First-principles data

When the band of the symmetric C-H stretch of CH3 bonded to C (one mode per cell) at the reacting site before the step O-Ru(EtCp)* + N2H4 → O-Ru(NHNH2)* + EtCpH (earlier: Ru(EtCp)(dmpd) binds at O-H and loses dmpd as Hdmpd; dmpd = 2,4-dimethylpentadienyl) on Q³ α-cristobalite SiO2(101) surface (4.9 SiOH nm⁻²) (1.6 nm² cell) is calculated with rev-vdW-DF2, the average bond length for the stretching mode is 1.102 Å.